{"compound": "NiPd₂Co", "space_group": "P4/mmm", "method": "DFT (PBE)", "a [Å]": 3.822, "c lattice constant [Å]": 3.635, "density [g/cm3]": 10.33, "avg. NN distance rNN [Å]": 2.637, "smallest first-neighbour distance of cobalt [Å]": 2.637, "longest Co bond length in the first coordination shell [Å]": 2.703}
{"compound": "HfZr3Ti2N6", "space_group": "Cm", "system": "+0.5% biaxial strain in the (001) plane", "method": "DFT (PBEsol)", "a [Å]": 10.45, "cell parameter along the b axis [Å]": 3.159, "c lattice constant [Å]": 8.879, "density [g/cm3]": 7.931, "avg. NN distance rNN [Å]": 2.183, "smallest first-neighbour distance of titanium [Å]": 2.108}
{"compound": "AlGa₂Sb₃", "space_group": "Imm2", "method": "DFT (PBE)", "a [Å]": 4.413, "cell parameter along the b axis [Å]": 13.20, "c lattice constant [Å]": 6.199, "density [g/cm3]": 4.892, "avg. NN distance rNN [Å]": 2.690, "smallest first-neighbour distance of gallium [Å]": 2.688}
{"compound": "Zn₂Cd₂HgS₅", "space_group": "R3m", "system": "biaxially strained by +2% in the (0001) plane", "method": "DFT (PBE)", "a [Å]": 4.134, "c lattice constant [Å]": 49.48, "density [g/cm3]": 4.872, "avg. NN distance rNN [Å]": 2.459, "smallest first-neighbour distance of cadmium [Å]": 2.551, "longest Cd bond length in the first coordination shell [Å]": 2.564}
{"compound": "technetium mononitride", "space_group": "P6₃/mmc", "method": "DFT (r2SCAN)", "a [Å]": 2.797, "c lattice constant [Å]": 5.655, "density [g/cm3]": 9.699, "avg. NN distance rNN [Å]": 2.146}
{"compound": "Si₂CGe", "space_group": "P3m1", "method": "DFT (PBE)", "a [Å]": 3.480, "c lattice constant [Å]": 11.81, "density [g/cm3]": 3.773, "avg. NN distance rNN [Å]": 2.068, "smallest first-neighbour distance of carbon [Å]": 1.901, "longest C bond length in the first coordination shell [Å]": 2.083}
{"compound": "NiPtFeMn", "space_group": "Cmmm", "system": "P = 4.5 GPa", "method": "DFT (LDA)", "a [Å]": 7.111, "cell parameter along the b axis [Å]": 10.01, "c lattice constant [Å]": 2.553, "density [g/cm3]": 13.33, "avg. NN distance rNN [Å]": 2.345, "smallest first-neighbour distance of manganese [Å]": 2.101}
{"compound": "Zr₂TiLi", "space_group": "Pmm2", "system": "P = 6 GPa", "method": "DFT (PBEsol)", "a [Å]": 2.836, "cell parameter along the b axis [Å]": 4.753, "c lattice constant [Å]": 5.429, "density [g/cm3]": 5.383, "avg. NN distance rNN [Å]": 2.836, "average nearest-neighbor distance at the 12-coordinate Ti site [Å]": 2.955}
{"compound": "In₆As₅N", "space_group": "P31m", "method": "DFT (r2SCAN)", "a [Å]": 7.230, "c lattice constant [Å]": 6.847, "density [g/cm3]": 5.772, "avg. NN distance rNN [Å]": 2.443, "smallest first-neighbour distance of nitrogen [Å]": 2.194, "longest N bond length in the first coordination shell [Å]": 2.217}
{"compound": "Zn₂CdMg₃O₆", "space_group": "P3m1", "system": "biaxially strained by +1% in the (0001) plane", "method": "DFT (PBE)", "a [Å]": 3.377, "c lattice constant [Å]": 15.95, "density [g/cm3]": 4.345, "avg. NN distance rNN [Å]": 2.014, "smallest first-neighbour distance of cadmium [Å]": 2.167, "longest Cd bond length in the first coordination shell [Å]": 2.270}
{"compound": "MnCrSb₂", "space_group": "P-3m1", "method": "DFT (PBE)", "a [Å]": 4.049, "c lattice constant [Å]": 5.672, "density [g/cm3]": 7.227, "avg. NN distance rNN [Å]": 2.733}
{"compound": "WMoO6", "space_group": "P21", "system": "+1.5% uniaxial strain along [010]", "method": "DFT (PBEsol)", "a [Å]": 3.891, "cell parameter along the b axis [Å]": 7.703, "c lattice constant [Å]": 7.390, "density [g/cm3]": 5.634, "avg. NN distance rNN [Å]": 1.785}